* CeBaS$_3$ (Pnma): r2SCAN+rVV10 d$_{NN}$(Ce–S) 2.69 angstrom, d$_{NN}$(Ba–S) 3.15 angstrom
* Pt$_{12}$Fe$_3$Cr (P4/mmm): DFT (r2SCAN) d$_{NN}$(Fe–Pt) 2.73 angstrom, shortest Pt–Pt bond length 2.73 angstrom, d$_{NN}$(Cr–Pt) 2.75 angstrom
* Cu$_7$Mg (Fm$\bar{3}$m): DFT (r2SCAN) shortest Cu–Cu bond length 2.58 angstrom, d$_{NN}$(Mg–Cu) 2.58 angstrom
* V4Mn5Zn (P4/mmm): DFT (r2SCAN) d$_{NN}$(V–Mn) 2.55 angstrom, d$_{NN}$(Mn–Zn) 2.63 angstrom
* Ge3Cl5F (Cm): r2SCAN+rVV10 d$_{NN}$(Ge–F) 1.79 angstrom, d$_{NN}$(Ge–Cl) 2.26 angstrom
* GaZn$_2$AgS$_4$ (I$\bar{4}$2m): DFT (r2SCAN) d$_{NN}$(Ga–S) 2.28 angstrom, d$_{NN}$(Zn–S) 2.35 angstrom, d$_{NN}$(Ag–S) 2.52 angstrom
* Pt$_7$MnGe$_2$ (I4/mmm): DFT (r2SCAN) d$_{NN}$(Pt–Ge) 2.50 angstrom, d$_{NN}$(Mn–Pt) 2.79 angstrom, shortest Pt–Pt bond length 2.79 angstrom
* U$_3$AgK$_2$Se$_8$ (Cm): r2SCAN+rVV10 d$_{NN}$(Ag–Se) 2.66 angstrom, d$_{NN}$(U–Se) 2.77 angstrom, d$_{NN}$(K–Se) 3.24 angstrom